First-principles data

Cu$_{4}$RhNb (F$\bar{4}$3m) was studied in rSCAN, where its density of states within about 0.2 eV of the Fermi level equals 0.285 states/eV per atom.

Fe$_{7}$ScZr (Cm) was studied in DFT-r2SCAN, where its density of states within about 0.2 eV of the Fermi level equals 0.558 states/eV per atom, its spin polarisation near the Fermi level equals -31.46 % and its largest spin moment on one atom equals 2.710 μB.

Al$_{6}$Ir$_{2}$Nb (Fmmm) was studied in DFT-PBEsol, where its density of states within about 0.2 eV of the Fermi level equals 0.585 states/eV per atom.

Within DFT-r2SCAN, Al$_{2}$CoPt$_{2}$ (I4/mmm) (remark: doubtful) is found to have a density of states within about 0.2 eV of the Fermi level of 0.424 states/eV per atom and a spin polarisation near the Fermi level of -37.16 %.